[GGA-PBEsol] MoOs(11-20) surface (P-6m2, hexagonal), 6.9 Å film: ⟨dNN⟩ = 2.577 Å, slab thickness d between the centres of the outermost atoms = 5.388 Å, shortest interatomic contact = 2.551 Å
[GGA-PBEsol] ZrTiSi2(100) surface (Pmn21, orthorhombic), 5.5 Å film: ⟨dNN⟩ = 2.487 Å, slab thickness d between the centres of the outermost atoms = 3.891 Å, shortest interatomic contact = 2.387 Å
[GGA-PBEsol] scheelite-type zirconium orthosilicate(001) surface, 13.1 Å film: ⟨dNN⟩ = 1.735 Å, slab thickness d between the centres of the outermost atoms = 12.16 Å, shortest interatomic contact = 1.658 Å
[GGA-PBEsol] lithium tantalate (LiTaO3) (Cmcm, orthorhombic), (100)-oriented surface, 6.6 Å film: ⟨dNN⟩ = 1.875 Å, slab thickness d between the centres of the outermost atoms = 6.086 Å, shortest interatomic contact = 1.832 Å
[GGA-PBE] antimony (Sb), (10-11)-oriented film, about 11 Å thick, with Ge for the outermost Sb: ⟨dNN⟩ = 2.860 Å, thickness d from the bottommost to the topmost atom = 8.707 Å, shortest interatomic distance between a substituted site and the remainder of the film = 2.829 Å
[GGA-PBEsol] Si2CGe(110) surface (Pmn21, orthorhombic), 9.2 Å film: ⟨dNN⟩ = 2.006 Å, slab thickness d between the centres of the outermost atoms = 7.741 Å, shortest interatomic contact = 1.771 Å
[GGA-PBE] zinc-blende gallium(III) arsenide(110) surface (F-43m, cubic), 4.1 Å film: ⟨dNN⟩ = 2.429 Å, slab thickness d between the centres of the outermost atoms = 2.532 Å, shortest interatomic contact = 2.429 Å
[GGA-PBE] Mo3WTe8, nanosheet: ⟨dNN⟩ = 2.744 Å, thickness d from the bottommost to the topmost atom = 4.148 Å, unit-cell parameter a = 6.936 Å, lattice parameter b = 12.69 Å, mean nearest-neighbour (NN) distance of molybdenum for a coordination number of 8 = 2.796 Å, mean nearest-neighbour (NN) distance of tungsten for a coordination number of 8 = 2.796 Å
[GGA-PBEsol] Na2CdCl4(010) surface (Pbam, orthorhombic), 11.8 Å film: ⟨dNN⟩ = 2.624 Å, slab thickness d between the centres of the outermost atoms = 10.67 Å, shortest interatomic contact = 2.522 Å
[GGA-PBE] CdHgSe2(11-20) surface (P3m1, trigonal), 8.8 Å film: ⟨dNN⟩ = 2.637 Å, slab thickness d between the centres of the outermost atoms = 7.025 Å, shortest interatomic contact = 2.608 Å
[GGA-PBE] Ni2GeSi(100) surface (P21, monoclinic), 9.3 Å film: ⟨dNN⟩ = 2.353 Å, slab thickness d between the centres of the outermost atoms = 8.181 Å, shortest interatomic contact = 2.270 Å
[GGA-PBEsol] Hf6Al2CN (C2/m), (110) surface, 9.5 Å film: ⟨dNN⟩ = 2.303 Å, slab thickness d between the centres of the outermost atoms = 8.379 Å, shortest interatomic contact = 2.037 Å